Relaxed structures from a DFT study of one impact of a neutral 35 eV Ar atom on a rearranged form of amorphous Si3N4 with F and NH; incident along the normal, on a line that passes 1.77 Å from H 0.7 Å above the top and 1.30 Å from N at the top

They can include metastable forms, forms that only their symmetry keeps from distorting, and reference structures, such as a clean host or a free molecule. Many lattices were held, and may come from another functional. Learned potentials proposed many of the starting structures, and made any amorphous part.

A slab after an impact (10 F, 36 H, 82 N and 62 Si atoms), relaxed in r2SCAN with the first 54 atoms held:
190
Lattice="-10.1355 10.8538 0 -11.3213 -10.8538 0 0 0 22.8" pbc="T T F"
H -9.133 -6.306 2
H -8.54 4.547 2
H -11.556 -6.593 2.169
H -15.703 2.331 2.18
H -4.975 2.331 2.18
H -10.963 4.261 2.169
H -18.052 -3.519 2.398
H -7.324 -3.519 2.398
H -15.069 -2.802 2.417
H -4.34 -2.802 2.417
H -17.973 2.948 2.589
H -7.245 2.948 2.589
H -15.792 -0.397 2.727
H -5.063 -0.397 2.727
H -16.229 4.859 2.786
H -5.5 4.859 2.786
Si -10.314 -6.276 2.898
Si -9.721 4.578 2.898
H -9.366 -2.286 3.009
H -8.773 8.568 3.009
H -11.715 -9.051 3.179
H -11.122 1.802 3.179
N -7.587 -3.935 3.282
N -6.995 6.919 3.282
N -13.239 -4.598 3.483
H -19.083 -0.472 3.474
H -8.355 -0.472 3.474
Si -16.265 1.868 3.478
Si -5.536 1.868 3.478
N -17.746 2.662 3.536
N -7.018 2.662 3.536
N -12.646 6.255 3.483
H -10.863 -1.938 3.608
N -15.983 0.144 3.553
N -5.254 0.144 3.553
H -12.725 0.884 3.606
H -1.996 0.884 3.606
H -10.27 8.916 3.608
N -10.362 -4.662 3.706
Si -14.621 -3.364 3.714
Si -3.893 -3.364 3.714
N -9.769 6.191 3.706
N -13.318 0.096 3.828
N -2.59 0.096 3.828
Si -6.53 -5.104 3.882
Si -9.091 -3.468 3.867
Si -5.938 5.75 3.882
Si -8.498 7.385 3.867
N -11.715 -2.3 4.019
N -11.122 8.554 4.019
N -10.128 -7.307 4.276
N -9.535 3.546 4.276
N -18.792 -0.411 4.433
N -8.064 -0.411 4.433
Si -11.817 -3.997 4.268
Si -11.227 6.857 4.265
Si -11.46 -8.434 4.521
N -15.897 -4.22 4.546
N -5.165 -4.226 4.548
Si -10.864 2.412 4.526
Si -14.771 0.474 4.646
Si -4.043 0.478 4.637
N -12.349 3.354 4.745
N -12.943 -7.501 4.752
Si -8.425 -7.434 4.804
Si -13.331 -5.804 4.818
N -14.237 -2.121 4.801
N -3.513 -2.123 4.799
Si -12.76 -1.192 4.811
Si -2.046 -1.196 4.807
N -15.077 2.17 4.776
N -4.345 2.179 4.761
Si -7.832 3.414 4.805
Si -12.738 5.054 4.818
N -7.441 -6.004 5.111
N -6.843 4.851 5.112
N -10.877 -9.761 5.601
N -8.945 -3.026 5.574
Si -18.572 -1.611 5.63
Si -7.851 -1.61 5.645
Si -19.294 0.788 5.604
Si -8.558 0.789 5.604
N -10.279 1.094 5.608
Si -13.867 3.044 5.636
Si -3.143 3.032 5.641
N -8.339 7.826 5.572
N -12.24 -4.848 5.731
N -11.635 6.002 5.729
N -14.726 -6.11 5.852
N -14.13 4.748 5.852
N -18.404 2.217 6.032
N -7.67 2.223 6.036
N -17.034 -2.124 6.091
N -6.313 -2.129 6.097
Si -15.351 -1.826 6.081
Si -4.632 -1.823 6.09
Si -15.572 -4.626 6.224
Si -4.833 -4.608 6.244
N -4.319 -0.122 6.226
N -15.03 -0.132 6.262
N -12.44 -0.487 6.413
N -1.733 -0.486 6.409
Si -7.327 -5.779 6.838
N -18.921 -0.366 6.819
N -8.194 -0.353 6.821
Si -6.723 5.053 6.839
Si -10.921 0.069 7.008
Si -0.236 0.108 6.984
N -13.257 2.134 6.997
N -2.558 2.123 7.007
N -14.923 -3.181 7.116
N -4.176 -3.171 7.12
Si -8.728 7.018 7.13
Si -9.333 -3.806 7.162
Si -13.699 0.439 7.169
Si -3.016 0.414 7.19
N -8.946 -5.536 7.341
N -16.979 -4.556 7.256
N -6.249 -4.552 7.261
N -8.341 5.307 7.342
Si -12.027 -5.18 7.378
Si -11.439 5.675 7.381
N -16.781 3.705 7.591
N -6.039 3.696 7.596
N -11.49 -6.819 7.713
Si -17.251 -2.859 7.7
Si -6.539 -2.854 7.72
Si -17.793 2.378 7.682
Si -7.042 2.355 7.689
N -10.878 4.042 7.718
N -10.94 -3.935 7.824
N -10.322 6.933 7.8
N -10.523 -1.331 7.925
N -9.949 9.542 7.897
Si -12.549 -8.189 8.048
Si -11.919 2.667 8.034
N -8.245 -2.846 8.193
N -7.653 7.988 8.187
N -11.558 -9.582 8.302
Si -9.866 -6.647 8.339
Si -7.311 -0.26 8.277
Si -18.045 -0.246 8.267
N -10.952 1.267 8.307
Si -9.256 4.19 8.341
N -12.848 5.797 8.345
N -13.438 -5.064 8.364
N -16.992 1.071 8.407
N -6.232 1.052 8.396
H -16.202 3.923 8.399
H -5.443 3.902 8.393
N -9.13 -8.207 8.606
Si -14.187 -3.575 8.618
N -8.52 2.644 8.615
Si -13.542 7.341 8.644
Si -10.943 8.322 8.6
N -16.811 -1.424 8.678
N -6.096 -1.44 8.7
Si -11.408 -2.565 8.758
N -3.471 0.076 8.789
N -14.202 0.162 8.798
Si -8.656 9.215 8.94
H -13.452 -5.731 9.134
N -13.044 -2.458 9.14
Si -9.26 -1.648 9.069
H -12.87 5.145 9.125
H -2.913 -0.694 9.233
Si -15.864 -0.02 9.154
Si -5.111 -0.046 9.177
N -12.448 8.467 9.164
Si -10.107 -9.481 9.281
H -13.37 -1.51 9.338
Si -9.495 1.36 9.3
F -13.292 -7.819 9.414
N -19.331 -0.132 9.429
N -8.575 -0.112 9.441
F -12.69 3 9.407
H -13.69 0.636 9.544
F -9.984 -5.981 9.791
F -4.542 -3.758 9.756
F -15.307 -3.726 9.755
F -9.381 4.889 9.786
N -10.342 -2.409 10.125
N -9.699 8.341 10.097
H -9.411 7.413 10.415
F -15.927 0.135 10.737
F -10.563 -9.086 10.75
H -10.126 -3.172 10.756
F -5.217 0.118 10.756
F -9.977 1.793 10.751
H -10.073 8.876 10.882
